Simulation summary

crystal, space group, case, theory, remark, result
Sc3GaO, Pmmm, -, MS2, -, density of states within about 0.2 eV of the Fermi level 0.505 states/eV per atom
Nb2VMoC4, R3m, -, GGA-PBEsol, -, density of states within about 0.2 eV of the Fermi level 0.458 states/eV per atom; shear modulus (Hill average) 201.0 GPa; Young's modulus (Hill average) 500.6 GPa; elastic constant C11 583.4 GPa; elastic constant C12 177.8 GPa; elastic constant C13 220.1 GPa
PtAg3, Pm-3m, -, WC, doubtful, density of states within about 0.2 eV of the Fermi level 0.286 states/eV per atom
BaAg3Ge, I4mm, lattice parameters set to BaAg3Pb values, HSE, -, density of states within about 0.2 eV of the Fermi level 0.393 states/eV per atom
LaSnN, P4/nmm, on the lattice of LaSnO, HSE, -, density of states within about 0.2 eV of the Fermi level 0.685 states/eV per atom
ZrTi2Ru, P4mm, -, r²SCAN, -, "density of states within about 0.2 eV of the Fermi level 1.199 states/eV per atom; mean Fermi velocity 2.828 10⁵ m/s; Drude plasma energy (mean over directions) 4.104 eV; Drude plasma energy (in the basal plane) 4.461 eV; Drude plasma energy (along c) 3.273 eV; resistivity times mean free path, ρλ (mean over directions) 9.557 10⁻¹⁶ Ω m²"
cobalt distannide, Fm-3m, biaxially strained by -1% in the (001) plane, WC, -, "density of states within about 0.2 eV of the Fermi level 0.564 states/eV per atom; mean Fermi velocity 5.708 10⁵ m/s; energy relative to the unstrained cell 2.273 meV/atom; mean in-plane stress, positive in tension -1.973 GPa"
La2InGe, P4/mmm, -, SCAN+rVV10, -, density of states within about 0.2 eV of the Fermi level 0.679 states/eV per atom
CoPt5Fe2, I4/mmm, -, BEEF-vdW, -, density of states within about 0.2 eV of the Fermi level 0.788 states/eV per atom; spin polarisation near the Fermi level -40.55 %; largest spin moment on one atom 3.165 μB
ZnSnSbBi, R3m, -, HISS+SOC, -, density of states within about 0.2 eV of the Fermi level 0.118 states/eV per atom
Sc4Bi2AsTe, Cmmm, -, SG4, -, density of states within about 0.2 eV of the Fermi level 0.388 states/eV per atom
BaIrRhO6, P312, -0.5% uniaxial strain along [0001], rev-vdW-DF2, -, density of states within about 0.2 eV of the Fermi level 0.651 states/eV per atom
niobium disilicide, Cmcm, biaxially strained by +2.4% in the (001) plane, v2-sregTM, -, density of states within about 0.2 eV of the Fermi level 0.431 states/eV per atom
Al2WMo, Fm-3m, -, OFR2, -, density of states within about 0.2 eV of the Fermi level 1.214 states/eV per atom; mean Fermi velocity 4.430 10⁵ m/s
RhCuTe4, P2/m, "ε_[100] = -1.6%, uniaxial", MS-B86bl, -, density of states within about 0.2 eV of the Fermi level 0.344 states/eV per atom
Sc2TiNbGe2, P-4m2, -, LDA+SOC, -, density of states within about 0.2 eV of the Fermi level 0.881 states/eV per atom